Task: estimate the LDA result for wurtzite AlN with Zn on 8.33% of the cation sites and Si on 8.33% of the cation sites ((0001) film at -3% biaxial strain, one quasi-random Al40Zn4Si4N48 cell, lowest unconstrained path found for polarization reversal in 48 formula units) (remark: not checked against measurements).
Answer: transition-state energy for polarization switching, relative to the initial polar state 100.4 meV per formula unit

Q: What does r2SCAN give for polar orthorhombic (space group No. 29) HfO2 co-substituted with Y (6.25% of cation sites) and Sc (6.25% of cation sites) plus compensating O-site vacancies (3.12% of O sites) (zero pressure, single Hf28Y2Sc2O62 SQS realization, lowest switching path found with all atoms free to move independently, 32 f.u.) (remark: not checked against measurements)?
A: The transition-state energy for polarization switching, relative to the initial polar state is 36.5 meV per formula unit.

Task: estimate the PBEsol result for wurtzite GaN with Zn on 33.3% of the cation sites and Nb on 16.7% of the cation sites (stress-free, one quasi-random Ga24Zn16Nb8N48 cell, uniform polarization reversal through the layered hexagonal structure) (remark: not checked against measurements).
Answer: transition-state energy for polarization switching, relative to the initial polar state 196.5 meV per formula unit, total energy change on polarization reversal with the dopant configuration frozen -5.4 meV per formula unit and P_sp (half the switching charge along c) 122.3 μC cm⁻²

Q: What does LDA give for wurtzite Ga0.75Sc0.25N with 16.7% Lu on the cation sublattice (fully relaxed, one Ga28Sc12Lu8N48 SQS, uniform switching through the layered hexagonal (P6_3/mmc) structure) (remark: not checked against measurements)?
A: The transition-state energy for polarization switching, relative to the initial polar state is 134.2 meV per formula unit, the total energy change on polarization reversal with the dopant configuration frozen is -1.0 meV per formula unit and the P_sp (half the switching charge along c) is 107.7 μC cm⁻².

Task: estimate the LDA result for polar orthorhombic HfO2 (space group Pca2₁) ((101) orientation, +1% biaxial strain, uniform P reversal, +P → tetragonal → -P) (remark: not checked against measurements).
Answer: transition-state energy for polarization switching, relative to the initial polar state 73.2 meV per formula unit and P_sp (half the switching charge along c) 54.6 μC cm⁻²

Task: estimate the r2SCAN result for Pca2_1 Hf0.5Zr0.5O2:Nb with 12.5% Nb and 3.12% charge-compensating vacancies, both on the cation sublattice (cell relaxed to zero stress, single Zr14Hf13Nb4O64 SQS, all units switched together via the tetragonal structure) (remark: not checked against measurements; the tetragonal structure is no minimum here, so the path may pass by others).
Answer: transition-state energy for polarization switching, relative to the initial polar state 50.7 meV per formula unit, total energy change on polarization reversal with the dopant configuration frozen 5.3 meV per formula unit and P_sp (half the switching charge along c) 52.0 μC cm⁻²

Q: What does LDA give for polar orthorhombic Hf0.5Zr0.5O2 (space group Pca2_1) with 3.12% of the cations replaced by Ga and 1.56% of the anions replaced by F (0 GPa, one Zr16Hf15GaO63F quasirandom supercell, spatially uniform +P to −P switching, cross-plane oxygen motion through Pbcm) (remark: not checked against measurements)?
A: The transition-state energy for polarization switching, relative to the initial polar state is 138.7 meV per formula unit, the total energy change on polarization reversal with the dopant configuration frozen is -0.8 meV per formula unit and the P_sp (half the switching charge along c) is 67.9 μC cm⁻².

Q: What does r²SCAN+rVV10 give for polar orthorhombic (Pca21) HfO2 with Ce on 6.25% of the cation sites ((111) film at -2% biaxial strain, one quasi-random Hf30Ce2O64 cell, uniform polarization reversal with the polar and spacer layers swapping roles) (remark: not checked against measurements)?
A: The transition-state energy for polarization switching, relative to the initial polar state is 54.1 meV per formula unit, the total energy change on polarization reversal with the dopant configuration frozen is 0.0 meV per formula unit, the P_sp (half the switching charge along c) is 54.7 μC cm⁻² and the out-of-plane spontaneous polarisation is 32.6 μC cm⁻².

Task: estimate the r2SCAN result for polar orthorhombic (Pca21) HfO2 with Al on 3.12% of the cation sites and Ta on 3.12% of the cation sites (zero stress, single Hf30AlTaO64 SQS cell, homogeneous polarization switching with polar and spacer layers interchanged) (remark: not checked against measurements).
Answer: transition-state energy for polarization switching, relative to the initial polar state 40.8 meV per formula unit, total energy change on polarization reversal with the dopant configuration frozen -2.0 meV per formula unit and P_sp (half the switching charge along c) 49.4 μC cm⁻²

Task: estimate the r2SCAN result for polar orthorhombic (Pca21) HfO2 with Ca on 3.12% of the cation sites and compensating vacancies on 1.56% of the O sites ((111) film at +2% biaxial strain, one quasi-random Hf31CaO63 cell, uniform polarization reversal through the tetragonal structure) (remark: not checked against measurements; the tetragonal structure is no minimum here, so the path may pass by others).
Answer: transition-state energy for polarization switching, relative to the initial polar state 47.6 meV per formula unit, total energy change on polarization reversal with the dopant configuration frozen 9.9 meV per formula unit and P_sp (half the switching charge along c) 42.4 μC cm⁻²

Q: What does r²SCAN+rVV10 give for orthorhombic Pca2_1 Hf0.5Zr0.5O2:Sc (6.25% of cation sites) with compensating vacancies on 1.56% and additional uncompensated vacancies on 1.56% of the O sites (0 GPa, one Hf15Zr15Sc2O62 quasirandom supercell, spatially uniform +P to −P switching, cross-plane oxygen motion through Pbcm) (remark: not checked against measurements)?
A: The transition-state energy for polarization switching, relative to the initial polar state is 149.9 meV per formula unit, the total energy change on polarization reversal with the dopant configuration frozen is 8.1 meV per formula unit and the P_sp (half the switching charge along c) is 66.6 μC cm⁻².

Q: What does HSE06 on r²SCAN+rVV10 geometries give for polar orthorhombic HfO2 with Sn substituting for 3.12% of the cations (0 GPa, one Hf31SnO64 quasirandom supercell, spatially uniform +P to −P switching, cross-plane oxygen motion through Pbcm) (remark: not checked against measurements)?
A: The transition-state energy for polarization switching, relative to the initial polar state is 198.9 meV per formula unit.